{"formula": "Si dangling bond backed by two Si and one Ge near the interface of the HfO2/SiO2 stack on Si0.75Ge0.25(001) strained to Si", "case": "0.4 Å into the Si0.75Ge0.25 from interface 1, the upper (001) face of Si0.75Ge0.25 against SiO2, total charge 0, reaction: among the atoms of Si• + HF, a step that breaks Ge-Si, Hf-F and O-H and forms Si-F and Si-H", "xc": "r2SCAN", "remark": "one path at one site in one model; not checked against measurements", "formation energy of the initial state from the neutral dangling bond and gas-phase HF [eV]": -1.92, "final-state energy, EFS, with the bare neutral dangling bond and HF in the gas phase as the energy zero [eV]": -1.12, "reaction energy referenced to isolated reactants, with the products fully separated [eV]": 0.21}
{"formula": "gas-phase dissociative ionization e⁻ + AsH2(NMe2) → AsH2 + NMe2⁺ + 2 e⁻", "xc": "B2GP-PLYP-D3(BJ)//ωB97X-D3(BJ)", "remark": "not checked against measurements; a ground state's spin is unsure; the ion is taken intact, though it has a lower isomer", "thermodynamic threshold (T = 0 K) [eV]": 11.09}
{"formula": "the product complex of the gas-phase ligand exchange RuF5 + BH3 → RuHF4 + BH2F", "case": "quartet", "xc": "ωB97M-V//ωB97X-D3(BJ)", "remark": "not checked against measurements", "ΔH(298 K) relative to separated reactants [kJ/mol]": -256.6}
{"formula": "tungsten disilicide", "sg": "No. 139", "case": "freestanding 0.45-nm-thick (110)-oriented thin film, 2 monolayers, 300 K, transport along [1-10]", "xc": "RPBE on rescaled r2SCAN geometries", "remark": "not checked against measurements", "width-normalized ballistic conductance [G₀/nm]": 4.89, "area-specific ballistic conductance G_bal/A [×10¹⁵ S/m²]": 0.826, "ballistic conductance per unit area relative to bulk": 6.22, "ratio of electrical conductivity to that of the bulk for a common constant relaxation time": 2.74}
{"formula": "beta-silicon nitride", "sg": "No. 176", "case": "silicon-site chromium (Cr_Si), M_tot = 1 μ_B at q = +1, M_tot = 2 μ_B at q = 0", "xc": "HISS", "offset ΔQ of the potential energy curve minima for charge states +1 and 0 [amu^½ Å]": 0.85, "max. atomic displacement, +1/0 [Å]": 0.08}
{"formula": "HfSiO4", "sg": "I41/amd", "case": "vacancy of O, charge +1, spin 1/2, about Cs symmetry, nucleus: Hf with 7 O at 2.06 to 2.22 Å, 3.12 Å from the atom with the most spin", "xc": "r2SCAN on HSE06 geometries", "remark": "this charge is never the stable one", "spin density integrated over the atom's Voronoi cell [electrons]": 0.036}
{"formula": "initially clean Cu(110) after adsorption of 1.4 Cl atoms per nm²", "case": "lateral cell area of 0.72 nm²", "xc": "r2SCAN+rVV10", "remark": "from a provisional projection", "baseline mean ICOHP per surviving Cu–Cu back bond, prior to modification, surface Cu that goes on to bond 1 added Cl [eV]": -0.93, "mean ICOHP per intact Cu–Cu back bond in the modified surface, surface Cu carrying 1 added Cl [eV]": -0.84}
{"formula": "shorted BaTiO3-based FeCAP (P4mm phase, (001) orientation) with Rh(001) electrodes", "case": "17 cation planes thick, ending in TiO2, fcc Rh strained to fit the film, abrupt single-domain model", "xc": "PBEsol on r2SCAN+rVV10 geometries", "remark": "not checked against measurements; carriers spilled into the film in r2SCAN+rVV10, so barriers and fields reflect a pinned band edge, not the interface", "internal electric field along the film normal (positive along the polarization) [MV/cm]": -1.7}